- a 5-atom Sb cluster on Si(100)-(2×1), with one H on each dimer atom, unreacted with the surface: rev-vdW-DF2 (remark: the same calculation in r2SCAN+rVV10 missed its lab check; the flat form isn't level) energy of the heaped or upright form less the flat-lying form -0.93 eV
- an N dangling bond (backed by three Ga) with Se in place of the N near the interface of Si3N4 on the polar faces of Al0.25Ga0.75N, 1.0 Å into the Al0.25Ga0.75N from interface 2, the N face, (000-1), of Al0.25Ga0.75N against Si3N4: hybrid DFT (HSE06) (remark: one site in one model; shallow levels aren't counted) stable charge with the Fermi level at the VBM of Al0.25Ga0.75N 2 e, stable charge with the Fermi level at the CBM of Al0.25Ga0.75N 0.00 e
- cleavage of the Si–O bond of Si(CH₃)(OH)₂–OSi(OH)₃, a molecular model of a low-κ organosilicate dielectric, by HF together with HCl in water, 3 further explicit waters, etchant at 1 mol/L, its parts already together, an alternative to the lowest path found, associative path: r²SCAN-D4/SMD//B3LYP-D4 (remark: this method missed its lab check) Gibbs energy barrier at 25 °C (largest rise from the reactants or any minimum reached first) 50.3 kJ/mol
- non-crystalline SiOCN with 11 atom % H (represented by Si₄₀O₄₀N₁₈C₁₀H₁₄), reaction Si-O + H2S → Si-SH + H-O of one molecule with one Si-O bond, at one 1.61 Å bond picked as typical, with the attacked Si bonded to 2 O, 1 N and 1 C, and the leaving O to 2 Si at an angle of 152° to the bond: rev-vdW-DF2 on r²SCAN+rVV10 geometries (remark: not checked against measurements; the glass is a bond-switching model) energy of the molecule beside the bond before it reacts (relative to the free gas and the empty glass) 0.52 eV
- α-cristobalite SiO₂(101) surface with 4.9 single silanol groups per nm², band of the antisymmetric N-C stretch of CH3 bonded to N (mixed with the rock of CH3 bonded to N; 3 modes per cell) at the reacting site after the step Zr-O-H* + Hf(NMe2)4 → Zr-O-Hf(NMe2)3* + HNMe2 (earlier: ZrCl4 binds at O-H and loses Cl as HCl, then H2O replaces the grafted group's Cl with OH, releasing HCl (three times)), 1.6 nm² cell: r²SCAN+rVV10 (remark: such values missed their lab check in r2SCAN+rVV10; the product may have lower forms) harmonic wavenumber (intensity-weighted mean) 1161 cm-1
- bare diamond(100), with symmetric dimers (2×1), N atom (in C8H23HfN4; bonded to 2 C and Hf; N-C 1.45 Å, N-Hf 2.03 Å) of reacted Hf(NMe2)4 (split into C8H23HfN4 (on C) and H (on C)), coverage 0.99 per nm²: PBEsol ΔSCF on r²SCAN+rVV10 geometries (remark: not checked against measurements; other products may be lower) core-level N 1s binding-energy shift (relative to N bonded to 2 C and Hf in gaseous Hf(NMe2)4) 0.40 eV
- H₂O₂-mediated cleavage of the Ge–N bond in aqueous solution (O–O bond preserved, oxidised germanium nitride surface modelled as a GeF₃-NH₂ cluster), 3 further explicit waters, etchant at 1 mol/L, associative path: r²SCAN-D4/SMD//B3LYP-D4 (remark: this method missed its lab check; the change with temperature is unreliable) log10 of the Eyring rate per bond in s⁻¹ (80 °C, 1 mol/L of etchant) 1.2
- gallium mononitride, calcium substitutional on gallium, charge +1, spin 1, about Cs symmetry, nucleus: Ca with 4 N at 2.19 to 2.26 Å, part of the defect, 2.26 Å from the atom with the most spin: r²SCAN on HSE06 geometries net spin on the atom (in its Voronoi cell) 0.069 electrons
- bare β-Si3N4(0001), Mg atom (in C5H5Mg; bonded to 2 C, and to 3 N and Si of the surface) of reacted MgCp2 (split into C5H5Mg (on N and Si) and C5H5 (on Si)), coverage 0.67 per nm²: PBEsol ΔSCF on r²SCAN+rVV10 geometries (remark: not checked against measurements; the surface is metastable, as it has a lower form; other products may be lower) core-level Mg 2p3/2 binding-energy shift (relative to Mg bonded to 10 C in gaseous MgCp2) -0.55 eV
- surface-hydroxylated anatase TiO₂(001) (4.7 OH_t/nm²), F atom (bonded to Xe; accepting an H bond from O) of intact adsorbed XeF2, coverage 0.78 per nm²: r²SCAN+rVV10 (remark: the real surface's full reconstruction is left out; at best metastable, as a reacted form is lower) bond length F-Xe 2.01 Å, hydrogen-bond length from H to its acceptor (accepted from O) 1.86 Å, height above the adsorbate-free surface's top heavy atom 2.2 Å
- hexagonal lanthanum sesquioxide (space group P3̄m1), zirconium substitutional on lanthanum adjacent to an oxygen vacancy defect, charge -2, spin 3/2, on the O site with 4 La at a mean 2.39 Å, about C3v symmetry: PBEsol on HSE06 geometries net spin on all the La atoms 1.74 electrons, net spin on all the O atoms 0.90 electrons, net spin on all the Zr atoms 0.36 electrons
- α-aluminum(III) oxide, chlorine substitutional on oxygen adjacent to an oxygen self-interstitial, charge 0, spin 1/2, about C1 symmetry, nucleus: O with 4 Al at 1.82 to 2.02 Å, 3.95 Å from the atom with the most spin: PBEsol on HSE06 geometries (remark: this charge is never the stable one) isotropic ¹⁷O hyperfine coupling a -28.3 MHz, axial ¹⁷O hyperfine coupling b (A∥ = a + 2b) -7.52 MHz, quadrupole coupling eQVzz/h of ¹⁷O 1.96 MHz, net spin on the atom (in its Voronoi cell) 0.044 electrons
- bare 4H-SiC(11-20), recoil ejection of C from the surface, kick along the outward normal to the C atom, which has 4 C-Si bonds to the surface and lies 1.56 Å below the highest atom, 1.07 nm² cell at 0 K, one trajectory after a recoil of 17.77 eV: r²SCAN molecular dynamics force pulling the C back (at 3.26 fs) 9.90 eV/Å, force pulling the C back (at 6.99 fs) 8.93 eV/Å, force pulling the C back (at 11.15 fs) 6.46 eV/Å, force pulling the C back (at 16.76 fs) 2.11 eV/Å, force pulling the C back (at 23.16 fs) 0.56 eV/Å, force pulling the C back (at 29.9 fs) 0.87 eV/Å
- amorphous In-Ga oxide (In:Ga = 3:1), O atom (bonded to 1 In and 2 Ga; 3.88 Å from the defect) at an O vacancy holding one H (charge +1; as H on metal; the missing O was bonded to 3 In and 1 Ga; nearest metals Ga at 1.8 Å, In at 2.2 Å, In at 2.3 Å, In at 2.8 Å and Ga at 3.4 Å): DFT (r2SCAN) (remark: such values missed their lab check; a learned potential made the glass) quadrupole coupling C_Q of ¹⁷O 4.59 MHz, field-gradient asymmetry η 0.69
- gaseous GaH2(hmds), name: (bis(trimethylsilyl)amido)dihydridogallium: ωB97M-V//ωB97X-D3(BJ) change in the cation's energy on relaxing from the neutral's geometry -0.79 eV
- substitutional Mg at a site 0.7 Å below the Mo(111) surface: rev-vdW-DF2 (remark: this method missed its lab check on pure metals) substitution energy (Mg taken from solid Mg, Mo returned to solid Mo) 0.50 eV, segregation energy (from the like site 5.2 Å deep, negative if this site is favored) -0.79 eV
- shorted FeCAP made of (001)-oriented Pca21 Hf₀.₅Zr₀.₅O₂ and (111)-oriented, titanium-terminated TiN electrodes, 8 cation planes thick, ordered alloy, rock-salt TiN strained to fit the film, abrupt single-domain model, polarization counted from cubic fluorite, with Sc in place of all the outermost cations and 1/2 O removed for each outermost cation at its top interface, polarized away from the top interface: TASK on r²SCAN+rVV10 geometries (remark: the same calculation in HSE06 missed its lab check; the film became distorted at an interface) electron barrier (interface that the polarization points away from) 2.21 eV, electron barrier (interface that the polarization points toward) 0.56 eV, hole barrier (interface that the polarization points away from) 3.11 eV, hole barrier (interface that the polarization points toward) 4.76 eV
- elementary step Si₃H₈* → SiH₃SiH₂SiH₂* + H* on the Co/Si-terminated CoSi(100) surface precovered by 2.6 acac nm⁻², 1.56 nm² cell, acac: acetylacetonate: RPBE//rev-vdW-DF2 (remark: the clean surface's cell may differ in width; the clean surface's value is doubtful; the top lies below the separated reactants or products) energy of the transition state less that on the clean surface, both relative to the gas 1.63 eV
- saturated AlN(101̄0) with one Al–NH₂ bond per topmost Al and one N–H bond per topmost N, band of the bend of NH bonded to three Al (the 4th highest in wavenumber of 4 such; one mode per cell) at the reacting site after the step N-H* + HfCl4 → N-HfCl3* + HCl, 0.9 nm² cell: HSE06-D3(BJ) (remark: not checked against measurements; this method's intensities are noisy here, and weak ones by twofold or more; the product may have lower forms) infrared intensity (per cell, field normal to the surface) 2.7 km/mol
- Si₀.₅Ge₀.₅(100)-(2×1):H surface (one H per dimer atom), reaction Si-H* + MgCp2 → Si-Mg(C5H5)* + CpH (ligand exchange on a hydrogen-ended surface), 1.22 nm² cell: HSE06-D3(BJ)//r²SCAN+rVV10 (remark: not checked against measurements; one random arrangement of the alloy) activation barrier (from the adsorbed state) 1.23 eV, transition-state energy (relative to the separated reactants) 0.62 eV, reverse barrier (from the adsorbed products) 0.62 eV, overall barrier (largest rise from any state to a later one, desorption included) 1.23 eV
- V_O + N near the interface of a-SiO₂ on a-InGaZnO₄ (model 2), 1.3 Å into the amorphous InGaZnO4 from interface 2: HISS (remark: one site in one model; a metastable level in HSE06; the glass itself may hold the carrier; the defect moves or rebonds away from this site; includes a wider rearrangement of the stack; the same calculation in HSE06 missed its lab check) transition level above valence band of amorphous InGaZnO4 (+2/+1) 2.80 eV
- tin substituted for silicon at the (131) twin boundary in C54-structured TiSi₂, one solute atom per 0.73 nm², with a the shortest axis and c the longest: DFT (r2SCAN) (remark: not checked against measurements) Rice-Wang change in the work of separation per solute atom (negative if embrittling) (solute at its most stable site on either fracture surface) -1.50 eV, change in the work of separation per area (solute at its most stable site on either fracture surface) -0.33 J/m², free-surface segregation energy from a substitutional site in bulk TiSi2 (negative if bound) (solute at its most stable site on either fracture surface) -1.61 eV
- the second transition state in the aqueous cleavage of the Si-H bond of SiH(SiH3)2-H (a cluster model of silicon) by HF, 4 further explicit waters, etchant at 1 mol/L, associative path; at this point: Si-H breaks and 2 H transfers: ωB97M-V/SMD//B3LYP-D4 Si-H Wiberg bond order (bond to the leaving group) 0.42, intrinsic atomic orbital charge on the central Si 0.55 e, intrinsic atomic orbital charge on the leaving H -0.29 e
- Pca2₁ HfO₂ with 12.5% Gd on cation sites and 6.25% F on anion sites, stress-free, one quasi-random Hf28Gd4O60F4 cell, single domain, axis 1 the long one and 3 along the polarization as counted from fluorite: DFT (PBEsol) (remark: not checked against measurements) piezoelectric constant e33 -1.15 C/m², piezoelectric constant e31 -1.09 C/m², piezoelectric constant e32 -1.12 C/m², piezoelectric constant e15 -0.13 C/m², piezoelectric constant e24 0.68 C/m²
- Ni solute at the (101̄3)[12̄10] symmetrical tilt grain boundary in hcp Ru, one solute atom per 0.67 nm²: DFT (PBEsol) (remark: only its sign in r2SCAN was checked against measurements) Rice-Wang change in the work of separation per solute atom (negative if embrittling) (solute at its most stable site on either fracture surface) -0.40 eV
- reaction Rh(C2H4)2(acac)* → Rh(C2H4)(acac)* + C2H4* on Rh(111) precovered with 7.6 CO per nm², 1.57 nm² cell, acac: acetylacetonate: r²SCAN+rVV10//rev-vdW-DF2 (remark: the same calculation in rev-vdW-DF2 missed its lab check on clean surfaces' barriers; the barrier may be far too high, as the path may not begin at the reactant's lowest pose; a lower path may have been missed; no saddle was found on the path; the slab's lower magnetic state isn't used) energy of the proposed path's top above the adsorbed reactant 0.88 eV
- third oxidation transition state of the Zn-S bond in the ZnS model cluster Zn(OH)(H₂O)₂-SH with aqueous Br₂, 3 further explicit waters, etchant at 1 mol/L, multistep oxidation; at this point: Zn-Br forms: B3LYP-D4/C-PCM (remark: the vibrations don't confirm a saddle) Zn-S distance (bond to the leaving group) 2.275 Å, magnitude of the imaginary frequency 29 cm-1, Zn-Br distance (forming bond) 3.174 Å, angle between the forming bond and the bond to the leaving group 70 degrees
- GaF₃(011̄2) at its fivefold site, ligand transfer F* + GeCl4 → Cl* + GeFCl3, which hands Cl to a top Ga atom (originally bonded to 5 F), 2.01 nm² cell: rev-vdW-DF2//r²SCAN+rVV10 (remark: r2SCAN+rVV10 missed its lab check on barriers) activation barrier (from the adsorbed state) 0.28 eV, transition-state energy (relative to the separated reactants) -0.31 eV, reverse barrier (from the adsorbed products) 0.17 eV
- amorphous Ga-Zn oxide (Ga:Zn = 1:1), Ga atom (bonded to 4 O at 1.82 to 1.88 Å) (the lower in coupling of 2 such), defect-free, quenched sample 3: LAK on r²SCAN geometries (remark: such values missed their lab check; a learned potential made the glass; the sign means little, as η is near 1) quadrupole coupling C_Q of ⁷¹Ga -12.2 MHz
- BN (space group F-43m), interstitial Zn, in the lowest form on its migration path: hybrid DFT (HSE06) (remark: not checked against measurements) lowest principal value of the elastic dipole (positive if it expands the crystal) (charge 0) 38.2 eV, middle principal value of the elastic dipole (positive if it expands the crystal) (charge 0) 43.8 eV, highest principal value of the elastic dipole (positive if it expands the crystal) (charge 0) 73.4 eV
- m-zirconium(IV) oxide, vanadium substitutional on zirconium, net spin 2 μB at charge -1 and 3 μB at charge -2: DD-r²SCAN (remark: from an extrapolated curve; such barriers missed their lab check, and real ones can be far lower) classical capture barrier from the configuration-coordinate curves (electron capture at charge -1) 0.00 eV
- interstitial H in amorphous In-Hf-Zn oxide (In:Hf:Zn = 3:1:2), Fermi level at the conduction band minimum, against ½H2: hybrid DFT (HSE06) (remark: a learned potential made the glass; not checked against measurements) standard deviation over samples of the formation energy at the most stable site (charge +1) 0.19 eV, standard deviation over samples of the formation energy at the most stable site (charge -1, counting only the hydride at -1) 0.19 eV